Computed values

forsterite (Mg2SiO4) (#62)
functional: r2SCAN+rVV10
calculated min. direct gap: 5.604 eV
experiment: band gap 7.8 eV (forsterite)

moschelite (HgI), 1 GPa
functional: GW (G0W0@PBE)
calculated min. direct gap: 2.542 eV

Ba2F2ClI (P4mm), +0.5% uniaxial strain along [110]
functional: HSE06@PBE
calculated min. direct gap: 5.504 eV

potassium scandium tantalum chloride (K4ScTaCl12) (#166)
functional: r2SCAN meta-GGA
calculated min. direct gap: 1.928 eV

ordered Al0.5In0.5N (#123)
functional: r2SCAN meta-GGA
calculated min. direct gap: 2.731 eV
experiment: Al0.5In0.5N (alloy, wurtzite, P63mc): optical gap 2.56 eV (film, sputtered on sapphire, degenerate n-type 10^20-10^21 cm-3, Burstein-Moss shifted)

lead tin oxide (PbSnO2) (#28), +1% (001) biaxial strain
functional: PBE0@PBE
remark: doubtful: the k-points may have missed a band edge, or a crossing of bands
calculated min. direct gap: 3.464 eV

ordered CdSe0.5Te0.5 (#160)
functional: GW (G0W0@PBE)
calculated min. direct gap: 0.859 eV

B8N7P (#8)
functional: DFT (PBE)
calculated min. direct gap: 0.781 eV

GaSbSe3, 2D slab
functional: DFT (PBEsol)
calculated min. direct gap: 1.138 eV

zinc-blende CdS (F-43m)
functional: PBE+D3
calculated min. direct gap: 1.045 eV
experiment: band gap 2.42 eV (sphalerite, 298 K)

theta-Al2O3
functional: HSE06@PBE
calculated min. direct gap: 6.571 eV
experiment: Al2O3 (α, R-3c): band gap 8.8 eV (300 K)

corundum-type Ta2Mg4O9, -1.2% (11-20) biaxial strain
functional: r2SCAN+rVV10
calculated min. direct gap: 4.687 eV